DFT results

With DFT-HSE06, we obtain for a Ge vacancy near the interface of SiO2 on Si0.5Ge0.5(001) strained to Si (9.0 Å into the Si0.5Ge0.5 from interface 2, at a site bonded to 2 Ge + 2 Si) (remark: one site in one model; a nearby site is lower; a lower state of another sort isn't counted; not converged with the cell's size; this method missed its lab check) a vertical level above valence band of Si0.5Ge0.5 (charge 0 to -1) of 0.35 eV, a relaxation energy after the vertical transition (charge 0 to -1) of 0.16 eV, a vertical level above valence band of Si0.5Ge0.5 (charge -1 to 0) of 0.03 eV, a relaxation energy after the vertical transition (charge -1 to 0) of 0.16 eV and a mass-weighted displacement ΔQ between the charge states (0/-1) of 2.5 amu^½ Å.
With DFT-HSE06, we obtain for a near-interface Si vacancy in a pseudomorphic Si0.5Ge0.5/Si(001) heterostructure (4.8 Å into the Si from interface 1, at a site bonded to 4 Si) (remark: one site in one model; this method missed its lab check) a vertical level above valence band of Si0.5Ge0.5 (charge 0 to -1) of 0.44 eV, a relaxation energy after the vertical transition (charge 0 to -1) of 0.21 eV, a vertical level above valence band of Si0.5Ge0.5 (charge -1 to 0) of -0.05 eV, a relaxation energy after the vertical transition (charge -1 to 0) of 0.28 eV and a mass-weighted displacement ΔQ between the charge states (0/-1) of 6.3 amu^½ Å.